First-principles data

| Compound | Symmetry | System | Functional | Remark | Result |
|---|---|---|---|---|---|
| OH-terminated α-Al2O3(0001) with 15.3 bridging OH nm⁻² | - | band of the bend of OH bonded to two Al (the 3rd highest in wavenumber of 4 such; 2 modes per cell) at the reacting site before the step O-H* + SiMe3Cl → O-SiMe3* + HCl, 1.4 nm² supercell | HSE06-D3(BJ) | such values missed their lab check in r2SCAN+rVV10; less sure, as it couples to atoms that were held | mean harmonic wavenumber weighted by IR intensity 819 cm-1 |
| gas-phase dissociation allyl → CH2=C=CH2 + H | - | parent molecule: allyl radical | PBE0-D3(BJ)//ωB97X-D3(BJ) | not checked against measurements | bond dissociation energy at 0 K 2.48 eV |
| freestanding (101)-oriented Hf0.5Zr0.5O2 thin film 6 cation layers thick, cut from the ferroelectric orthorhombic Pca2_1 phase | - | polarization along the c axis, alternating Hf/Zr layers, OH⁻ added to the positive side and H⁺ to the negative side, 1 of each per 37 Å² surface cell | one-shot HSE06 on r2SCAN+rVV10 orbitals and geometries | this method missed its lab check; sensitive to the arrangement of H; the k-mesh can miss a band edge | bulk-based ionization potential (IP) of the positive polar face 7.04 eV; ionisation energy from the bulk band edge (polarisation's negative face) 7.00 eV |
| Al3Ti (titanium trialuminide) | I4/mmm | randomly placed Ti vacancies, D0_22 phase, defects on 48% of Ti sites, or 12.0 per 100 total sites | PBEsol | many defects may have changed form on relaxing; a cell changed shape, which a film might not allow | density of states at the Fermi level 0.46 states/(eV atom) |
| aqueous cleavage of the Si-Si bond of Si(SiH3)(CH3)(OH)-SiH3 (a cluster model of silicon with carbon) by OH⁻ | - | 1 M etchant, 3 more waters treated explicitly, associative channel | DLPNO-CCSD(T)/CBS//B3LYP-D4 plus ωB97M-V/SMD solvation | this method missed its lab check | G(product complex) − G(separated reactants) at 25 °C -99.4 kJ mol⁻¹ |
| gas-phase reaction TeEt2 + H2O → TeEt(OH) + C2H6 | - | - | PBE0-D3(BJ) | - | modulus of the imaginary harmonic frequency of the transition structure 1567 cm-1; length of the O-H bond being cleaved at the first-order saddle point 1.327 Å; length of the Te-C bond being cleaved at the first-order saddle point 2.637 Å; C···H separation in the TS structure for the nascent bond 1.306 Å; Te···O separation in the TS structure for the nascent bond 2.257 Å |
| rearranged form of α-cristobalite SiO2(101) with NH2 | - | recoil ejection of O from the surface, oxygen at a depth of 2.29 Å from the slab's highest atom, attached through 2 O–Si bonds, recoiling perpendicularly outward, 0 K, 1.63 nm² cell | RPBE on r2SCAN geometries | not checked against measurements | ΔE for removal of neutral O to infinity (all atoms frozen) 8.74 eV |
| heterostructure of two (110)-oriented body-centered cubic molybdenum leads separated by 4 atomic planes of (001)-oriented ZrN in the rock-salt structure | - | stack listed bottom to top, 6:4:6 surface unit cells, maximum strain 2%, twist between close-packed rows of successive crystals 11° then 11° | RPBE | the same calculation in r2SCAN missed its lab check; an idealized interface | adhesion energy per unit area at the upper Mo/ZrN interface 1.81 J/m^2 |